Simulation summary

At the r2SCAN+rVV10 level, TiGaGe (Cmcm) shows a K_0 of 120 GPa.

According to r2SCAN, for the best-conducting or the mean polarisation, Y3Hf2N4 (P-3m1) (remark: above a zero of ε1 at 0.37 eV that is too damped to count) has a lowest plasmon energy for the most conductive or the average polarisation of 14.22 eV.

According to r²SCAN, Li8CaCd4 (I4/mmm) has a net magnetic moment μ of 0.00 μB per atom.

At the r²SCAN level, RuAs3O7 (C2221) shows an average volume per atom of 13.0 Å3/atom.

According to r²SCAN, NaZr3Te6 (P-3m1) has a rigidity modulus of 18 GPa and a Young's modulus of 44 GPa.

At the r²SCAN level, a (211)-oriented Ti3InC4 surface (Pm-3m) shows a work function φ of 3.90 eV.

At the r²SCAN level, ZnWN2 (P63/mmc) shows an average volume per atom of 9.8 Å3/atom.

At the r²SCAN level, ordered TbGe0.25Si0.75 (Pmm2) shows a crystallographic density D_x of 7.45 g/cm^3, an energy relative to competing phases of 6 meV atom⁻¹ and an electronic DOS g(E_F) of 0.48 per eV per atom.

At the r2SCAN+U level, Zn2V4O9 (C2/m) shows a formation energy of -2.22 eV atom⁻¹.

At the linear response in r2SCAN level, LiNi4Si (Cmmm) shows a λ of 0.16.

At the r²SCAN level, Mn2CoGe (Imm2) shows a formation energy of -0.14 eV atom⁻¹.

According to r2SCAN+DMFT at 600 K with a fixed double counting, paramagnetic, with an assumed rate for phonons, HfCoSn (P-62m) (remark: with mostly assumed scattering) has a dc resistivity ρ at T = 600 K (DMFT) of 119 μΩ cm and a DMFT thermopower in the paramagnetic state at 600 K of 11 μV/K.